First-principles data

r²SCAN+rVV10//rev-vdW-DF2 run on elementary step *Rh(hfac)(CO)2 → *Rh(CO)2 + *hfac over Rh(100), hfac: hexafluoroacetylacetonate (remark: the same calculation in rev-vdW-DF2 missed its lab check; the saddle has no imaginary mode on a rigid slab; the barrier may be too low, as DFT didn't follow the whole path) finished: activation barrier from the adsorbed reactant = 0.93 eV, energy of the transition state relative to the gas-phase reactant = -4.27 eV
rev-vdW-DF2 run on reaction Si2Cl6* → 2 SiCl3* on Co/Si-terminated CoSi(100) precovered with 1.3 iPr-amd per nm², 1.56 nm² cell, iPr-amd: N,N'-diisopropylacetamidinate (remark: this method missed its lab check on clean surfaces' barriers; only an estimate, as no saddle converged) finished: activation barrier from the adsorbed reactant = 0.46 eV, energy of the transition state relative to the gas-phase reactant = -0.90 eV
rev-vdW-DF2 run on CCH2CH2CCCHCHC* dissociation into CCH2CH2C* and CCHCHC* on N-precovered Ir(111) (3.9 N/nm²), 1.03 nm² cell (remark: this method missed its lab check on clean surfaces' barriers) finished: activation barrier from the adsorbed reactant = 1.63 eV, reverse activation barrier from the separately adsorbed products = 1.50 eV, energy of the transition state less that on the clean surface, both relative to the gas = 1.35 eV
rev-vdW-DF2 run on decomposition of Mo(PF3)6* to Mo(PF3)5* + PF3* on t-MoSi2(112) with Si termination and a precoverage of 2.4 H/nm², 1.65 nm² cell (remark: this method missed its lab check on clean surfaces' barriers) finished: activation barrier from the adsorbed reactant = 1.28 eV, energy of the transition state relative to the gas-phase reactant = 0.73 eV, energy of the transition state less that on the clean surface, both relative to the gas = -0.10 eV
RPBE//rev-vdW-DF2 run on reaction Hf(N(CH3)2)3(Cp)* → Hf(CH3NCH2)(N(CH3)2)2(Cp)* + H* on Si-terminated HfSi(210) (axes b < c < a) (remark: DFT didn't follow the whole path; the reactant is unbound in this method, so this means little) finished: activation barrier from the adsorbed reactant = 1.45 eV
RPBE//rev-vdW-DF2 run on SiN(CH3)2* dissociation to N(CH3)2* and Si* on CoSi2(110) with mixed Co/Si termination finished: activation barrier from the adsorbed reactant = 1.40 eV
optB88-vdW//rev-vdW-DF2 run on AlCl2I* → AlCl2* + I* step on a θ-CuAl2(101) slab with mixed Al/Cu termination (remark: the same calculation in rev-vdW-DF2 missed its lab check) finished: activation barrier from the adsorbed reactant = 0.12 eV, energy of the transition state relative to the gas-phase reactant = -1.60 eV
r²SCAN+rVV10//rev-vdW-DF2 run on MoF5* → MoF4* + F* on Mo(110) already carrying 10.7 × 10¹⁴ H adatoms/cm², 1.12 nm² cell (remark: the same calculation in rev-vdW-DF2 missed its lab check on clean surfaces' barriers; an adsorbed state may be short-lived) finished: activation barrier from the adsorbed reactant = 0.15 eV
rev-vdW-DF2 run on reaction Ni(dmap)2* → Ni(dmap)* + dmap* on Ni/Si-terminated NiSi(111) precovered with 1.3 dmap per nm², 1.54 nm² cell, dmap: 1-dimethylamino-2-propoxide (remark: this method missed its lab check on clean surfaces' barriers; an earlier saddle may be higher) finished: activation barrier from the adsorbed reactant = 0.43 eV, energy of the transition state relative to the gas-phase reactant = -3.85 eV, energy of the transition state less that on the clean surface, both relative to the gas = 0.59 eV
r²SCAN+rVV10//rev-vdW-DF2 run on reaction SiH2Cl2* → SiHCl2* + H* on Si-terminated PtSi(011) (axes b < a < c) precovered with 3.8 CH3 per nm², 1.58 nm² cell (remark: the same calculation in rev-vdW-DF2 missed its lab check on clean surfaces' barriers) finished: activation barrier from the adsorbed reactant = 0.25 eV, reverse activation barrier from the separately adsorbed products = 1.81 eV, energy of the transition state relative to the gas-phase reactant = -0.20 eV, energy of the transition state less that on the clean surface, both relative to the gas = -0.10 eV
r²SCAN+rVV10//rev-vdW-DF2 run on reaction Ru(dmbd)(CO)3* → Ru(CO)3* + dmbd* on Ru(10-15) precovered with 5.9 O per nm², 1.69 nm² cell, dmbd: 2,3-dimethylbutadiene (remark: the same calculation in rev-vdW-DF2 missed its lab check on clean surfaces' barriers; the layer rearranges into a higher form than its reference, and a lower one may exist; the search may have missed a lower arrangement of the layer; a lower path, on which other bonds change too, may exist; DFT didn't follow the whole path) finished: activation barrier from the adsorbed reactant = 1.34 eV, energy of the transition state relative to the gas-phase reactant = -2.51 eV
optB88-vdW//rev-vdW-DF2 run on *CH3OH → *CH3O + *H on Ni2Al3(10-11) (Al-terminated) (remark: the same calculation in rev-vdW-DF2 missed its lab check) finished: activation barrier from the adsorbed reactant = 0.23 eV, energy of the transition state relative to the gas-phase reactant = -0.72 eV
optB88-vdW//rev-vdW-DF2 run on decomposition step of surface-bound cyclic CCCHCHCH to cyclic CCCCHCH plus adsorbed H on Si/Ti-terminated Ti5Si3(0001) (remark: the same calculation in rev-vdW-DF2 missed its lab check; the program warned about an electronic state) finished: activation barrier from the adsorbed reactant = 1.37 eV
RPBE//rev-vdW-DF2 run on reaction Ru(acac)2(CO)* → Ru(acac)(CO)* + acac* on Al/Ru-terminated RuAl(110), acac: acetylacetonate finished: activation barrier from the adsorbed reactant = 0.19 eV
optB88-vdW//rev-vdW-DF2 run on the reaction tmm* → CH2CCH2* + CH2* on Hf/N-terminated HfN(100), tmm: trimethylenemethane (remark: the same calculation in rev-vdW-DF2 missed its lab check) finished: activation barrier from the adsorbed reactant = 2.05 eV
optB88-vdW//rev-vdW-DF2 run on Si3H8(ads) → SiH3SiHSiH3(ads) + H(ads) on Si-terminated tetragonal WSi2(112), CO-precovered at 9.6 nm⁻², 1.24 nm² cell (remark: the same calculation in rev-vdW-DF2 missed its lab check on clean surfaces' barriers; the surface itself rearranges; the layer rearranges into a lower form than its reference; the layer has a lower arrangement that the search missed; counts from the reactant's rearranged layer; the top may be too high, as its layer is in a higher form than the reactant's; the search may have missed a lower arrangement of the layer; may include a further rebuilding of the surface; the layer is metastable; the top lies below the separated reactants or products) finished: activation barrier from the adsorbed reactant = 1.43 eV
rev-vdW-DF2 run on reaction Al(CH3CH(CH2)CH3)(acac)* → Al(acac)* + CH3CH(CH2)CH3* on Al-terminated NiAl(100), acac: acetylacetonate (remark: this method missed its lab check) finished: activation barrier from the adsorbed reactant = 1.38 eV
RPBE//rev-vdW-DF2 run on reaction Ti(N(CH3)2)4* → Ti(N(CH3)2)3* + N(CH3)2* on Si-terminated C54-TiSi2(111) precovered with 8.8 Si per nm², 1.82 nm² cell (remark: the barrier may be far too high, as the path may not begin at the reactant's lowest pose; the search may have missed a lower arrangement of the layer; the reactant is unbound in this method, so this means little) finished: activation barrier from the adsorbed reactant = 1.00 eV
rev-vdW-DF2 run on the reaction C2H2* → CHC* + H* on Ru/Si-terminated CsCl-type RuSi(110) precovered with 9.3 SiCl per nm², 0.97 nm² cell (remark: this method missed its lab check on clean surfaces' barriers; the surface itself rearranges; the layer rearranges into a lower form than its reference; the layer has a lower arrangement that the search missed; the top lies below the separated reactants or products) finished: activation barrier from the adsorbed reactant = 1.44 eV
rev-vdW-DF2 run on reaction Ta(CH3NCH2)(N(CH3)2)4* → Ta(N(CH3)2)4* + CH3NCH2* on N-terminated ε-TaN(10-11) (remark: this method missed its lab check) finished: activation barrier from the adsorbed reactant = 0.26 eV
RPBE//rev-vdW-DF2 run on SiH3Cl(ads) → SiH2Cl(ads) + H(ads) on Si-terminated NiSi2(111), PF3-precovered at 1.7 nm⁻², 1.15 nm² cell (remark: the reactant is unbound in this method, so this means little) finished: activation barrier from the adsorbed reactant = 0.75 eV
rev-vdW-DF2 run on reaction AlH3(N(CH3)3)* → AlH2(N(CH3)3)* + H* on Al/Ir-terminated IrAl(110) precovered with 15.6 Ir per nm², 1.02 nm² cell (remark: this method missed its lab check on clean surfaces' barriers; a bond is so stretched that an adsorbate may be little more than its pieces; an adsorbed state may be short-lived; it may split as it lands) finished: activation barrier from the adsorbed reactant = 0.10 eV
RPBE//rev-vdW-DF2 run on SiHCl3* scission to SiHCl2* + Cl* over Ni-terminated δ-phase Ni2Si (100) (lattice axes b < a < c) carrying 2.9 preadsorbed CH2CHCH2 per nm², 1.05 nm² cell (remark: the layer rearranges into a higher form than its reference, and a lower one may exist; a pose with a barely broken bond is lower; an adsorbed state may be short-lived; the barrier may be too high, as the path starts above the reactants' lowest state; the reactant is unbound in this method, so this means little) finished: activation barrier from the adsorbed reactant = 0.42 eV